DFT results

hcp Ag
functional: PET-OMat-S (machine-learned potential)
remark: without LO-TO splitting
highest zone-center phonon: 158 cm⁻¹

MgHf2Au3 (P4/mmm, No. 123), at 10 GPa
functional: DFT-HSE06
remark: without LO-TO splitting
highest zone-center phonon: 278 cm⁻¹

Na2PbSnCl6 (R3, No. 146)
functional: DFT-r2SCAN
remark: without LO-TO splitting
highest zone-center phonon: 232 cm⁻¹

ordered Hg0.5Mg0.5Se (Pmc2_1, No. 26), +1.2% biaxial strain in the (001) plane
functional: DFT-PBEsol
remark: without LO-TO splitting
highest zone-center phonon: 271 cm⁻¹

Li2LaGaO4 (I-42m), on the lattice of Li2LaAlO4
functional: MACE-MPA-0 (machine-learned potential)
remark: without LO-TO splitting
highest zone-center phonon: 605 cm⁻¹

W4Rh (I4/m)
functional: rev-vdW-DF2
remark: without LO-TO splitting
highest zone-center phonon: 192 cm⁻¹

Ba2IrZnN (P4/mmm, No. 123)
functional: MACE-MPA-0 (machine-learned potential)
remark: without LO-TO splitting
highest zone-center phonon: 451 cm⁻¹

MoCl6 (P-31m), at 1 GPa
functional: PET-OMAD-S+D3(BJ) (machine-learned potential)
remark: without LO-TO splitting
highest zone-center phonon: 396 cm⁻¹

La3YBi4 (Cmmm, No. 65), +4.5% shear strain between [100] and [001]
functional: PET-OMat-S (machine-learned potential)
remark: without LO-TO splitting
highest zone-center phonon: 144 cm⁻¹

PdSn4 (Ccce, No. 68), on the lattice of AuSn4
functional: DFT-PBEsol
remark: without LO-TO splitting
highest zone-center phonon: 147 cm⁻¹

CaCdGe (P4/nmm, No. 129)
functional: HSEsol
remark: without LO-TO splitting
highest zone-center phonon: 191 cm⁻¹

LaRhGe (P-6m2, No. 187)
functional: DFT-PBEsol
remark: without LO-TO splitting
highest zone-center phonon: 224 cm⁻¹